Task: estimate the r2SCAN+rVV10 on rev-vdW-DF2 geometries result for an ordered monolayer of the phosphonic acid C4H11O3P (R-PO(OH)2 → RPO3H* + H*, R = butyl, H* on a surface anion) on uncoated GaN(101̄0) substrate (2.43 molecules/nm², 2 per cell) (remark: this kind of calculation missed its lab check; such changes were mostly too negative; protons moved, so the layer isn't quite the equation's product).
Answer: work function change upon coating (vacuum level shift, no band bending) 0.62 eV

Task: estimate the r2SCAN+rVV10 result for one C atom on free-standing graphene with a divacancy whose 4 rim atoms are replaced by N and O in turn (at the transition state for permeation) (remark: changing places with one of the sheet's atoms may be far easier).
Answer: sheet distortion energy ΔE_dist 1.25 eV and M_tot (spin) 0.00 Bohr magnetons

Q: What does transition-state theory on RPBE with r2SCAN+rVV10's prefactor give for a single Ag adatom on Ir(111) under 1.5% of biaxial tension (remark: not checked against measurements)?
A: The k_hop per path along the easiest direction (T = 25 °C) is 3.9e+10 s⁻¹.

Task: estimate the r2SCAN with HSE06 band edges result for a K interstitial in cubic Sc₂O₃ (chemical potentials referenced to the elemental phases) (remark: a lower state may be missing; not checked against measurements).
Answer: formation energy ΔEf with the Fermi level at the center of the bandgap 3.61 eV and ground-state defect charge for EF − EV = Eg/2 1 e

Q: What does rev-vdW-DF2//r2SCAN+rVV10 give for TaN(100) slab (cubic polymorph), initially bare, with H surface coverage of 7.8 atoms per square nanometre (cell area 0.77 nm²) (remark: a rebuilt layer, which a real surface needn't reach; r2SCAN+rVV10's magnetism here may be an artefact; the starting surface has a lower form)?
A: The φ is 3.78 eV and the work function change upon surface modification is 0.26 eV.

Q: What does r2SCAN+rVV10 give for polar orthorhombic (Pca21) ZrO₂ with Al on 3.12% of the cation sites and H on 1.56% of the anion sites (stress-free, Zr₃₁AlO₆₃H SQS supercell, one configuration) (remark: not checked against measurements)?
A: The B_VRH is 205 GPa and the modulus of rigidity (Hill average) is 106 GPa.

Q: What does DFT-r2SCAN give for Ru at the coherent interface of Rh(111) with Ru(0001) (1 solute per 0.75 nm², 1:1 surface unit cell match, twist angle 0°, Ru strain -0.6% and -0.6%) (remark: not checked against measurements; an idealized interface, with no sites tried inside the Ru)?
A: The ΔE_seg for the most stable segregation site, bulk Rh substitutional reference (negative = attractive) is 0.01 eV.

Task: estimate the RPBE on r2SCAN geometries result for the recoil ejection of NH3 from the surface of rearranged form of amorphous Si3N4 with NH2 and NH, then modified (added HF: 5.2 per nm²) (kick along the outward normal to the group NH3 as a whole, which has no covalent bonds to the surface and whose N lies 2.21 Å below the highest atom, 1.16 nm² cell at 0 K) (remark: not checked against measurements; a learned potential made the glass).
Answer: single-point removal energy of neutral NH₃ with no geometry optimization 0.20 eV

Q: What does DFT-PBEsol give for Ag diffusion along the coincidence interface of Cu(111) with N-terminated WC-type TaN(0001) (matched at 4:3 surface cells, rotated by 30°, TaN strained by -0.6% and -0.6%) (remark: the same calculation in r2SCAN missed its lab check; an idealized interface)?
A: The Q along [1̄01] (formation + migration) is 1.36 eV, the Q along [12̄1] (formation + migration) is 1.36 eV, the minimum activation energy over directions, referenced to bulk diffusion is -0.56 eV and the difference between grain-boundary and bulk activation energies plus segregation energy (lowest-barrier direction) is -0.62 eV.

Task: estimate the RPBE on PBEsol geometries result for silver replacing niobium at the 71-degree mixed (1/2)⟨111⟩ dislocation in Nb (space group Im3̄m) (1/2⟨111⟩(110) slip system, dislocation line along ⟨111⟩, one defect every 8.5 Å along the dislocation) (remark: the same calculation in r2SCAN missed its lab check in other metals; only the best place tried, as it's hardly bound or is repelled).
Answer: segregation energy to the dislocation, sign chosen so that positive means attraction 0.01 eV

Q: What does DD-r2SCAN give for a Ge–Ti defect pair (Ge_Al–Ti_Al) in AlN (most stable geometry for each charge state) (remark: the pair may not be bound; not checked against measurements)?
A: The relaxation volume ΔV_rel of the +2 charge state, Fermi energy at the valence band edge is 3.7 Å³, the Ω_rel for q = +2 with EF at the conduction-band minimum is 17.7 Å³, the rate of change of the formation energy with equibiaxial tensile strain in (001), charge +2, Fermi level at the top of the valence band is 99 meV/%, the strain derivative of the defect formation energy for uniaxial stress along [100] (tensile strain positive), charge state +2, EF at the VBM, minimum over defect orientations is 29 meV/% and the strain coefficient of the formation energy (tension positive) for uniaxial loading along [100] with free lateral relaxation, most positive over orientations, charge +2, Fermi level at EV is 41 meV/%.

Q: What does rev-vdW-DF2 give for Cu(C2H5) adsorbed on Al/Cu-terminated θ-CuAl2(101)?
A: The adsorbate net charge from Bader charge analysis is -1.40 e, the Δφ on adsorption at 1.41 nm² per adsorbate is -0.25 eV and the ω_max of the adsorbate (harmonic) is 2998 cm⁻¹.

Task: estimate the transition-state theory on HSE06-D3(BJ)//r2SCAN+rVV10 result for the etch step (*C)3Si• + SF6(g) → (*C)3SiF + SF5(g) (the dangling bond taking F from SF6) on 4H-SiC(0001) surface with each topmost Si atom terminated by one H atom (in-plane cell area of 0.98 nm²) (remark: this method missed its lab check on barriers; on the hexagonally stacked one of this polytype's two terraces; semilocal DFT tends to lower or remove radicals' barriers).
Answer: common logarithm of the rate in s⁻¹ per empty site for crossing the barrier from the gas at 1 Torr and 25 °C 0.3, common logarithm of the rate in s⁻¹ per empty site for crossing the barrier from the gas at 1 Torr and 250 °C 1.7, common logarithm of the rate in s⁻¹ per empty site for crossing the barrier from the gas at 1 Torr and 600 °C 2.7, decadic logarithm of the barrier-crossing rate constant in s⁻¹ from the adsorbed state at 25 °C 8.3 and decadic logarithm of the barrier-crossing rate constant in s⁻¹ from the adsorbed state at 250 °C 10.5

Q: What does HSE06-D3(BJ)//r2SCAN+rVV10 give for the ligand transfer F* + AlCl2(CH3) → Cl* + AlFCl(CH3), which hands Cl to a top In atom (originally bonded to 6 F) on (011̄2)-oriented InF₃ surface (cell area 1.17 nm²) (remark: r2SCAN+rVV10 missed its lab check on barriers; no saddle was found; the barrier from the intact adsorbed state is unknown; the path is probably at a poor site)?
A: The maximum energy climb along the path through desorption, from any state to a later one is 1.33 eV.

Task: estimate the HSE06 ΔSCF on r2SCAN+rVV10 geometries result for a Zn atom (in C2H5Zn; bonded to C, and to 2 O of the surface) of reacted ZnEt2 (split into C2H5Zn (on O) and C2H5 (on Zn)) on ZnO(0001) (wurtzite, hydroxylated, 5.6 bridging OH/nm²) (adsorbate coverage of 0.92 per nm²) (remark: its lab check passed, but had no case like this; the slab has an unscreened polarization field; the slab's own field lowers the top's lines by roughly 0.2 eV against the substrate's; its calibration, in a metal, may not carry over; other products may be lower).
Answer: Zn 2p3/2 core ionization energy (relative to the vacuum level of the surface with no adsorbate, calibrated using one experimental peak) 1024.80 eV

Q: What does DFT-HSE06 give for a Zn–H defect pair (Zn_Cu–Hᵢ) in cuprite Cu₂O (most stable geometry for each charge state) (remark: not checked against measurements)?
A: The (+/0) level relative to the valence band maximum is 0.57 eV, the pressure dependence of the (+1/0) level above EV, d(ET − EV)/dP is 0 meV/GPa and the pressure dependence of the (+1/0) level depth below EC, d(EC − ET)/dP is 23 meV/GPa.

Task: estimate the RPBE on rescaled r2SCAN geometries result for a freestanding 2.27-nm-thick (110)-oriented thin film of RuSi (space group Pm3̄m) (11 atomic layers thick, [001] transport direction, T = 300 K) (remark: not checked against measurements).
Answer: ballistic-limit G/W 18.3 G₀/nm, Sharvin conductance per unit cross section GSh/A 0.617 ×10¹⁵ S/m², area-normalized ballistic conductance relative to bulk 1.39 and relative conductivity σ/σ_bulk (constant-τ approximation, same τ for both) 1.08

Q: What does DFT-r2SCAN give for a Ba-for-In substitution in cubic In₂O₃ (S₆ site of the In sublattice, net charge -1)?
A: The off-centre shift of barium relative to the lattice site is 0.42 Å.

Task: estimate the DFT-r2SCAN result for Al₃Ru₂ (space group I4/mmm) (Os₂Al₃ structure, under uniaxial tensile stress along [110]) (remark: past the first instability in r2SCAN).
Answer: shortest interatomic distance d(Ru–Al) at the highest stress for pairs that were neighbours before straining 2.45 Å, largest separation of initially neighbouring ruthenium and aluminum atoms at the highest stress reached 3.10 Å, smallest aluminum–aluminum separation at maximum stress between atoms that were neighbours at zero strain 2.55 Å, longest Al–Al bond length at peak stress (bonds as defined in the unstrained crystal) 3.44 Å, smallest ruthenium–ruthenium separation at maximum stress between atoms that were neighbours at zero strain 2.97 Å and longest Ru–Ru bond length at peak stress (bonds as defined in the unstrained crystal) 2.97 Å

Q: What does optB88-vdW on rev-vdW-DF2 geometries give for an ordered monolayer of the carboxylic acid C11H5F17O2 (R-COOH → RCOO* + ½ H2, R = 1H,1H,2H,2H-perfluorodecyl) on bare Re(0001) surface (3.81 molecules/nm², 1 per cell) (remark: this kind of calculation missed its lab check; such changes were mostly too negative; noisy by about 0.05 eV)?
A: The work function change upon coating is 0.36 eV.

Task: estimate the rev-vdW-DF2 result for the reaction Al(CH3CH(CH2)CH3)(acac)* → Al(acac)* + CH3CH(CH2)CH3* on Al-terminated Ni2Al3(10-11) (acac: acetylacetonate).
Answer: TS Al···C distance (bond cleavage) 2.31 Å, ν_imag of the transition state (magnitude, slab frozen) 98 cm⁻¹, Bader charge on the adsorbate in the transition state (net) -2.32 e and ZPE difference between transition state and initial state 0.00 eV

Task: estimate the RPBE//rev-vdW-DF2 result for SiH₃N(CH₃)₂* dissociating to SiH₂N(CH₃)₂* + H* on Co/Si-terminated CoSi(100) at 0.6 iPr-dad/nm² (1.56 nm² cell, iPr-dad: 1,4-diisopropyl-1,4-diazabutadiene) (remark: the top lies below the separated reactants or products).
Answer: apparent activation barrier, referenced to the gas-phase reactant -0.65 eV

Q: What does DFT-HSE06 give for a Co interstitial in α-Al₂O₃ (charge +2, spin 3/2, about Ci symmetry, nucleus: Al with 6 O at 1.83 to 2.03 Å, 3.69 Å from the atom with the most spin, mean of 2 alike) (remark: the isotropic part lacks core polarization)?
A: The a_iso(²⁷Al) is 1.62 MHz and the ²⁷Al dipolar hyperfine coupling b (A∥ = a_iso + 2b) is 0.53 MHz.

Task: estimate the PBEsol ΔSCF on r2SCAN+rVV10 geometries result for a surface Si atom (bonded to H and 2 Si, and to C of the adsorbate; 1.4 Å below the adsorbate-free surface's top heavy atom) beside reacted C2H2 (inserted into a surface Si-Si bond) on Si(100)-(2×1):H,OH with one of each on every dimer and all OH along the same edge of the row (adsorbate coverage of 0.85 per nm²) (remark: the surface is metastable, as it has a lower form; other products may be lower).
Answer: Si 2p3/2 core ionization energy (relative to the vacuum level of the surface with no adsorbate, calibrated using one experimental peak) 104.05 eV and XPS chemical shift of Si 2p3/2 from the substrate component 0.34 eV